formula, space group, system, functional, remark, result
monazite-type BiPO4, -, "germanium on the phosphorus site, 1 out of 4", PBEsol, "doubtful: the moment doesn't fit the electron count, so bands are partly filled on this k-mesh", total spin moment per cell 0.848 μB; maximum site-projected spin moment 0.129 μB
InAl3P2Sb2, P3m1, "neutral aluminum vacancy (next to 4 Sb), 32 atoms per supercell", SCAN, "doubtful: the moment doesn't fit the electron count, so bands are partly filled on this k-mesh", total spin moment per cell 0.708 μB; maximum site-projected spin moment 0.039 μB
K4Na2AsBi, P-6m2, "selenium on the bismuth site, 1 out of 4", mBEEF, "doubtful: the moment doesn't fit the electron count, so bands are partly filled on this k-mesh", total spin moment per cell 0.500 μB; maximum site-projected spin moment 0.012 μB
L10 NiFe, P4/mmm, "In substituting for Ni, 1 in 16", r2SCAN, doubtful, total spin moment per cell 55 μB
cadmium indium oxide CdIn2O4, I41/amd, "carbon on the oxygen site, 1 out of 16", TASK, -, total spin moment per cell 2 μB; maximum site-projected spin moment 0.802 μB
cinnabar-type CdTe, -, "nickel on the cadmium site, dopant: Ni, 16.7%", r2SCAN, doubtful, total spin moment per cell 1.999 μB; maximum site-projected spin moment 1.345 μB
Mg2GaSbN4, Pmn21, "cobalt on the gallium site, 1 out of 4", PBEsol+U, -, total spin moment per cell 4 μB; maximum site-projected spin moment 2.836 μB
MgCd2S3, P3m1, "neutral Cd vacancy (site 1 of 2), 24-atom cell", PBEsol, "doubtful: the moment doesn't fit the electron count, so bands are partly filled on this k-mesh", total spin moment per cell 0.774 μB; maximum site-projected spin moment 0.096 μB
delafossite CuAlO2, R-3m, "Zr substituting for Cu, 1 in 16", r2SCAN, -, total spin moment per cell 3 μB
ZrTiGe2O8, Cm, "neutral hydrogen in an interstitial position, 36 atoms per supercell", LDA, "doubtful: the moment doesn't fit the electron count, so bands are partly filled on this k-mesh", total spin moment per cell 0.817 μB; maximum site-projected spin moment 0.550 μB
Ba3SiO5, I4/mcm, "nickel on the silicon site, 1 out of 4", r2SCAN, -, total spin moment per cell 4 μB; maximum site-projected spin moment 1.986 μB
ZnIn3AsSe4, P1, "hafnium on the indium site (site 2 of 3), 1 out of 12", r2SCAN+D3(BJ)-ATM, "doubtful: the moment doesn't fit the electron count, so bands are partly filled on this k-mesh", total spin moment per cell 0.889 μB; maximum site-projected spin moment 0.326 μB
Y2SiMoO8, C2, "neutral fluorine in an interstitial position, 24 atoms per supercell", WC, -, total spin moment per cell 1 μB; maximum site-projected spin moment 0.216 μB
α-KB3H8, -, "zinc on the boron site (4-fold site), dopant: Zn, 8.33%", PBEsol, -, total spin moment per cell 0.999 μB; maximum site-projected spin moment 0.165 μB
wurtzite ZnS, P63mc, "Cr substituting for Zn, 12.5% Cr", r2SCAN, -, total spin moment per cell 4 μB; maximum site-projected spin moment 3.440 μB
Ga4PAs3, P3m1, "neutral phosphorus-on-gallium antisite defect (site 7 of 8), 48 atoms per supercell", PBEsol, doubtful, total spin moment per cell 0.143 μB; maximum site-projected spin moment 0.021 μB
CsNa2H2F, Immm, "neutral fluorine vacancy, 30 atoms per supercell", r2SCAN+D4, -, total spin moment per cell 1 μB; maximum site-projected spin moment 0.024 μB
Mo2VReTe8, Imm2, "neutral Te vacancy (site 4 of 4), 24-atom cell", r2SCAN+rVV10, "doubtful: the moment doesn't fit the electron count, so bands are partly filled on this k-mesh", total spin moment per cell 1.5 μB; maximum site-projected spin moment 1.712 μB
SnGeSi2O8, P2, "neutral Si vacancy (site 1 of 2), 24-atom cell", PBEsol+SOC, -, total spin moment per cell 4 μB; maximum site-projected spin moment 0.519 μB; magnitude of the largest atomic orbital magnetic moment 0.003 μB
sodium lutetium ruthenium hydride NaLuRuH6, F-43m, "neutral lutetium vacancy, 36 atoms per supercell", r2SCAN, -, total spin moment per cell 2.999 μB; maximum site-projected spin moment 0.616 μB
nickel zinc oxide Ni3Zn2O8, C2/m, "sulfur on the oxygen site (next to 3 Ni), dopant: S, 12.5%", r2SCAN, -, total spin moment per cell 2 μB; maximum site-projected spin moment 0.704 μB
Hg3ZnSeTe3, R3m, "bismuth on the tellurium site (next to 4 Hg), 1 out of 12", PBEsol+D3(BJ), "doubtful: the moment doesn't fit the electron count, so bands are partly filled on this k-mesh", total spin moment per cell 0.630 μB; maximum site-projected spin moment 0.199 μB
B3 MgSe, -, "rhenium on the magnesium site, 1 out of 27", optPBE-vdW, -, total spin moment per cell 0.998 μB; maximum site-projected spin moment 0.564 μB
cobalt aluminum chloride CoAlCl6, -, "neutral aluminum vacancy in a sheet, 32 atoms per supercell", r2SCAN+rVV10, "doubtful: the run may have ended in a false, metastable or unconverged electronic or spin state", total spin moment per cell 7 μB; maximum site-projected spin moment 2.894 μB
potassium tantalum iron oxide K3Ta2FeO9, P-3m1, "neutral tantalum vacancy, 30 atoms per supercell", r2SCAN, doubtful, total spin moment per cell 11 μB
akimotoite (MgSiO3), -, "ruthenium on the silicon site, 1 out of 14", r2SCAN+D3(BJ), -, total spin moment per cell 2 μB; maximum site-projected spin moment 1.281 μB
elpasolite Cs2NaBiF6, Fm-3m, "neutral H interstitial, 30-atom cell", PBEsol, -, total spin moment per cell 1 μB; maximum site-projected spin moment 0.280 μB
Mg3In2Ge3N8, P-4, "sodium on the magnesium site (site 1 of 2), 1 out of 6", PBEsol, -, total spin moment per cell 1 μB; maximum site-projected spin moment 0.352 μB
CsNaPH, P3m1, "germanium on the phosphorus site, dopant: Ge, 25%", r2SCAN, -, total spin moment per cell 1 μB; maximum site-projected spin moment 0.059 μB
zinc titanium nitride ZnTiN2, I-42d, "neutral titanium vacancy, 40 atoms per supercell", LDA, -, total spin moment per cell 4 μB; maximum site-projected spin moment 0.755 μB
NaI3O8, P-4, "phosphorus on the oxygen site (site 4 of 4), dopant: P, 6.25%", LDA, -, total spin moment per cell 1 μB; maximum site-projected spin moment 0.320 μB
CsRbCdHgSb2, P3m1, "Ga substituting for Hg, 1 in 4", HSE06, "doubtful: a missing or small moment may come from starting with too little spin, or none", total spin moment per cell 0.000 μB; maximum site-projected spin moment 0.000 μB